First-principles data

## LuPt2Si2 (#139)
HSE06 results
remark: not checked against measurements; the lattice has imaginary phonons at 295 K in one or more functionals
areal ballistic conductance for transport normal to the (001) plane: 0.733 ×10¹⁵ S/m²
areal ballistic conductance for transport normal to the (100) plane: 0.611 ×10¹⁵ S/m²
areal ballistic conductance for transport normal to the (110) plane: 0.592 ×10¹⁵ S/m²
areal ballistic conductance for transport normal to the (101) plane: 0.642 ×10¹⁵ S/m²
areal ballistic conductance for transport normal to the (111) plane: 0.613 ×10¹⁵ S/m²
⟨G/A⟩ in the ballistic limit, averaged over all plane normals: 0.662 ×10¹⁵ S/m²

## polar Pca2₁ phase of Hf0.5Zr0.5O2 with 3.12 cat.% Ta and N on 1.56% of anion sites, zero stress, single Zr16Hf15TaO63N SQS, homogeneous polarization switching via the tetragonal phase
GGA-PBEsol results
remark: the same calculation in r2SCAN+rVV10 missed its lab check; real films switch at far lower fields
intrinsic coercive field from max. dE/dP along the path, forward switching: 13.5 MV/cm
Ec (intrinsic, max. path slope, backward): 14.5 MV/cm

## AlB2-type YSi2, crystal structure from r2SCAN
GGA-PBEsol results
remark: the lattice has imaginary phonons at 295 K in one or more functionals
areal ballistic conductance for transport normal to the (0001) plane: 0.696 ×10¹⁵ S/m²
areal ballistic conductance for transport normal to the (10-10) plane: 1.03 ×10¹⁵ S/m²
areal ballistic conductance for transport normal to the (11-20) plane: 1.05 ×10¹⁵ S/m²
areal ballistic conductance for transport normal to the (10-11) plane: 0.916 ×10¹⁵ S/m²

## an isolated pair of neutral Cl and Cr atoms, lowest electronic state found, relative to the separate atoms
scalar-relativistic CCSD(T) results
remark: not checked against measurements
E_int at R = 1.1 Å: 44.29 eV
E_int at R = 1.2 Å: 28.63 eV
E_int at R = 1.3 Å: 17.93 eV
E_int at R = 1.4 Å: 10.70 eV
E_int at R = 1.5 Å: 5.522 eV
E_int at R = 1.6 Å: 1.951 eV

## adsorbed SiCl2N(CH3)2 on the Ni-terminated (100) surface of δ-Ni2Si (axis convention b < a < c)
rev-vdW-DF2 results
remark: this method missed its lab check
formation energy relative to CH4(g), NH3(g), SiH4(g), HCl(g) and H2(g): -2.25 eV

## bare Ru(0001), reaction Ru(EtCp)2 → C14H17Ru* + H* (by C-H scission; Ru(EtCp)2 = bis(ethylcyclopentadienyl)ruthenium) at a full inhibitor layer of butanethiol (bound by BuSH → C4H9S* + ½ H2; 5.7 per nm²), less one molecule per cell,, 1.57 nm² cell, gas at 10 Pa
transition-state theory on optB88-vdW//r2SCAN+rVV10 results
remark: not checked against measurements; an unconfirmed saddle; with estimated vibrations
Arrhenius activation energy of the surface reaction starting from the adsorbed state at 250 °C: 0.87 eV
log10(k/s⁻¹) from the adsorbed state at 250 °C: 4.4
common logarithm of the rate coefficient for the reverse process (per second) at 250 °C: 8.4
log10 of the fraction of impinging molecules that react at 250 °C: -6.0

## amorphous In-Zn oxide (In:Zn = 1:3), Zn atom (bonded to 4 O; 3.86 Å from the defect) at an O vacancy holding two H (charge +2; as one H on metal and a hydroxyl; the missing O was bonded to 1 In and 3 Zn; nearest metals Zn at 2.0 Å, Zn at 2.3 Å, Zn at 2.4 Å, In at 2.4 Å and Zn at 3.2 Å)
LAK on r2SCAN geometries results
remark: such values missed their lab check; a learned potential made the glass
C_Q(⁶⁷Zn): -15.0 MHz

## cleavage of the Ge–Te bond by aqueous OH⁻ in the GeH2(OH)-TeGeH3 cluster model of GeTe, 3 extra explicit H2O, [etchant] = 1 M, direct route, no adduct
ωB97M-V/SMD//B3LYP-D4 results
remark: this method missed its lab check
electronic energy change on forming the reactant complex from the isolated reactants: -58.5 kJ/mol
electronic energy of the transition state relative to the separated reactants (Ge-O forms and Ge-Te breaks): -22.4 kJ/mol
electronic energy of the product complex relative to the isolated reactants: -105.2 kJ/mol

## the reaction Ni(CH2CHCH)(Cp)* → Ni(Cp)* + CH2CHCH* on Ni(111)
harmonic transition-state theory on optB88-vdW//rev-vdW-DF2 results
remark: the same calculation in rev-vdW-DF2 missed its lab check on barriers
log10 of the forward rate constant in s⁻¹ at 200 °C: 10.8
log10 of the forward rate constant in s⁻¹ at 300 °C: 11.2
log10 of the forward rate constant in s⁻¹ at 400 °C: 11.4
log10 of the reverse rate constant in s⁻¹ at 300 °C, per site at unit coverages: 11.5

## amorphous Ga2O3, O atom (bonded to 3 Ga at 1.86 to 1.94 Å) (the 2nd highest in coupling of 3 such), defect-free, quenched sample 2
HSE06 on r2SCAN geometries results
remark: such values missed their lab check; a learned potential made the glass
nuclear quadrupole coupling constant C_Q of ¹⁷O: 5.93 MHz

## monolayer GeS in the SnS structure, at +2% biaxial strain, in a form with the polar displacement turned along the zigzag axis, on the polar form's lattice
GGA-PBEsol results
remark: not checked against measurements
total energy minus that of the polar form: 124.57 meV per 4-atom cell

## reaction Ta((CH3)3CN)(N(CH3)2)2(NH3)* → Ta((CH3)3CN)(N(CH3)2)2(NH2)* + H* on N-terminated ε-TaN(10-11)
rev-vdW-DF2 results
remark: this method missed its lab check
intrinsic activation energy of the surface step, from the adsorbed reactant: 0.79 eV

## an extra Sn atom in hydrogenated amorphous silicon nitride (SiN:H) with 20% H, charge 0, mean over cells
PBEsol on r2SCAN geometries results
remark: not checked against measurements; the glass is a bond-switching model; a lower path may be missing; the guest binds to a flaw of the glass in some cells
migration barrier over 10 Å from the lowest-energy site: 2.61 eV

## F⁺ fragment ion production via e⁻ + TaF2 → TaF + F⁺ + 2e⁻ in the gas phase
CCSD(T)//ωB97X-D3(BJ) results
remark: not checked against measurements; a ground state's spin is unsure; spin-contaminated
thermochemical threshold Eth(0 K): 23.78 eV

## diamond cubic Si (Fd-3m), interstitial Cl, net spin 0 μB at charge +1 and 1 μB at charge 0
DD-r2SCAN results
total mass-weighted distortion ΔQ (+1/0): 1.23 amu^½ Å
largest atom displacement on changing charge state, +1/0: 0.17 Å

## Ge(100)-(2×1) with one SH and one H per dimer, all SH on the same side of the dimer row, reaction S-H* + MoO2Cl2 → S-MoO2Cl* + HCl (first ligand exchange), 1.28 nm² supercell
r2SCAN+rVV10 results
remark: this method missed its lab check on barriers
activation energy from the adsorbed state: 0.67 eV
saddle-point energy relative to the separated reactants: 0.02 eV
activation energy of the reverse reaction starting from the adsorbed products: 0.22 eV
effective energy barrier including the desorption step (largest climb from any state to any later state): 0.67 eV

## P-4m2 Si3Ge with 3.8×10²⁰ Sb atoms/cm³ occupying 3.12% of the Ge positions, neutral dopants arranged periodically in an ordered alloy, cell fixed to the undoped r2SCAN cell
r²SCAN results
remark: not checked against measurements; rough, as the carriers share unlike valleys
direction-averaged linear strain of the lattice at zero stress: 0.095 %
stress-free strain along c: 0.186 %
relative linear expansion perpendicular to c expected on cell optimization: 0.049 %
dopant lattice expansion coefficient β = (Δa/a)/N: 2.52 Å^3
calculated ΔEg from dopant-induced strain only: -0.001 eV

## a shorted capacitor of tetragonal (P4mm) PbTiO3 (001) between Pt(001) electrodes, 25 cation planes thick, ending in PbO, fcc Pt strained to fit the film, abrupt single-domain model
PBEsol on r2SCAN+rVV10 geometries results
remark: not checked against measurements
internal electric field along the film normal (positive along the polarization): -0.6 MV/cm

## layered hexagonal (held flat) AlN with Be on 6.25% of the cation sites and compensating vacancies on 2.08% of the N sites, stress-free, one quasi-random Al45Be3N47 cell
GGA-PBEsol results
remark: not checked against measurements
unit-cell edge length a: 3.288 Å
lattice constant c: 4.144 Å

## densified amorphous SiO2, one NO molecule
PBE0-D3(BJ) on r2SCAN+rVV10 geometries results
remark: not checked against measurements; the glass is a bond-switching model; the search can miss sites where the gas takes an electron or reacts
solution energy at the most stable site (relative to the free gas, negative if bound, median of 5 cells): -0.02 eV

## clean amorphous InGaZnO4, surface O atom (bonded to H, Ga and In; donating an H bond to O; 0.3 Å below the adsorbate-free surface's top heavy atom) beside reacted HCl (split into Cl (on Zn) and H (on O)), surface concentration Γ = 0.86 nm⁻²
r2SCAN ΔSCF on r2SCAN+rVV10 geometries results
remark: its lab check passed, but had no case like this; one small patch, and a learned potential made the glass; other products may be lower
O 1s binding energy (referenced to the vacuum level of the adsorbate-free surface, calibrated to one measured line): 538.31 eV
EB(O 1s) − EB(substrate O 1s): 2.27 eV
O 1s XPS shift due to initial-state effects, measured from the substrate's own peak: 1.35 eV
O 1s final-state shift vs. the substrate line: 0.92 eV

## O3 adsorbed at the bare (100) facet of TiN, adsorbed as the whole molecule, 0.86 per square nanometre
r2SCAN+rVV10 results
remark: at best metastable, as a reacted form is lower in r2SCAN+rVV10
surface preparation energy (distortion to the adsorption geometry): 1.17 eV
energy cost of distorting the adsorbate from its free geometry to its adsorbed geometry: 1.15 eV
interaction energy between the deformed adsorbate and the deformed surface: -7.30 eV
nonlocal vdW term of the adsorption energy: -0.18 eV
ZPE change on adsorption: 0.02 eV
highest harmonic vibrational frequency of the adsorbate: 903 cm⁻¹

## bcc Mo(110) under a thin melt-quenched TiN layer, layer of 45 atoms per nm², mean of 2 samples, 112 Å² surface cell
r²SCAN results
remark: not checked against measurements; a learned potential made the layer; so thin a layer can crystallize, which makes the result depend on the cell
share of surface-reflected electrons that conserve k∥: 0.28
fraction of electrons reflected into a different band: 0.43

## W (110), bare, reaction HfCl4 → HfCl3* + Cl* at a full inhibitor layer of 1,3-diisopropylimidazol-2-ylidene (bound by IiPr → C9H15N2* + ½ H2; 1.3 per nm²), less one molecule per cell,, 1.48 nm² slab cell, gas phase at 10 Pa
transition-state theory on r2SCAN+rVV10 results
remark: not checked against measurements; from a constrained structure, not a true saddle; with estimated vibrations
log10 of the pre-exponential factor for the reaction from the adsorbed state in s⁻¹ at 250 °C: 13.1
log10(k/s⁻¹) from the adsorbed state at 250 °C: 8.1

## NiAl (#221), Pd substituting for Ni at the (112) antiphase boundary, 1/2[11-1] translation across the fault plane
RPBE on r2SCAN geometries results
remark: not checked against measurements
E_seg at the site nearest the fault plane, negative for binding: -0.274 eV

## Nb on Mo's site beside O on S's site in free-standing monolayer 2H-MoS2
HSE06 results
remark: such sites, shapes and spins missed their lab check
shortest O–Mo bond length, charge state -1: 2.04 Å
Bader charge of the O atom in charge state -1: -1.12 e

## O at the coincidence boundary between W (001) and TiN (001), one solute atom per 0.80 nm², with TiN strained -0.2% and -0.2% to fit a 8:9 surface-cell match at 45° rotation
r²SCAN results
remark: not checked against measurements; an idealized interface, with no sites tried inside the TiN
bulk-to-free-surface segregation energy of an interstitial solute in tungsten, onto the W fracture surface (negative ⇒ segregation favoured): -5.40 eV

## the reaction NH3* + O* → NH2* + OH* on Si-terminated CoSi2(111)
optB88-vdW//rev-vdW-DF2 results
remark: not checked against measurements
surface reaction energy ΔE, each adsorbate in its own cell: -0.54 eV

## hydroxylated rutile SnO2(110), with 4.7 terminal OH and 4.7 bridging OH per nm², after replacing 4.7 OH per nm² by Cl, reaction OH(surface) + HCl(g) → Cl(surface) + H2O(g), 1.29 nm² supercell
r2SCAN+rVV10 results
remark: not checked against measurements; sensitive to the slab's thickness
mean energy change of the reaction on going from zero to this coverage: -0.28 eV
ΔEr averaged over the coverage interval starting at 2.3 nm⁻² and ending at this coverage: -0.22 eV

## beta-Si3N4, substitutional C on the Si site neighboring substitutional C on the N site (CSi–CN), charge +2, spin 1/2, on the N site with 3 Si at a mean 1.73 Å, about Cs symmetry, nucleus: C with 2 N at 1.36 Å and 1 C at 1.47 Å, part of the defect, 1.47 Å from the atom with the most spin
HSE06 results
A_iso(¹³C): -34.5 MHz
axial component b of the carbon-13 hyperfine tensor (A∥ = a + 2b): -1.63 MHz
local spin population from Voronoi analysis: -0.001 electrons
Ns↑ − Ns↓ in the atom's PAW sphere: -0.005 electrons
PAW-sphere p spin population of the atom: -0.017 electrons

## interstitial O2 in amorphous Ga-Zn-O (Ga:Zn = 5:1), relative to O2 gas with EF at the conduction band minimum, for a void-adjacent site whose q = 0 configuration is triplet O2 with neither O metal-bound
DD-PBE0 results
remark: a learned potential made the glass; not checked against measurements, and a related check on crystals missed; without dispersion; one site in one model
formation energy of the defect in the 0 charge state: 1.03 eV
formation energy of the defect in the -1 charge state: -0.57 eV
formation energy of the defect in the -2 charge state: -1.68 eV

## ScRhSi2 (Pnma), r2SCAN structure, axes b < a < c
GGA-PBEsol results
(ρ₀λ)_a, constant mean free path: 38.2 ×10⁻¹⁶ Ω m²
product of bulk resistivity and electron mean free path for current along b, with constant mean free path: 22.1 ×10⁻¹⁶ Ω m²
ρ₀λ product along c (constant mean free path approximation): 126 ×10⁻¹⁶ Ω m²
resistivity × mean free path (constant MFP, based on direction-averaged conductivity): 37.8 ×10⁻¹⁶ Ω m²